First-principles data

Within PBE0-D3(BJ)//ωB97X-D3(BJ), the gas-phase ligand exchange MoO2(acac)2 + Al(CH3)3 → MoO2(acac)(CH3) + Al(acac)(CH3)2 (acac: acetylacetonate) (remark: not checked against measurements) is found to have an enthalpy change from reactants to products at 298 K of -132.7 kJ mol⁻¹.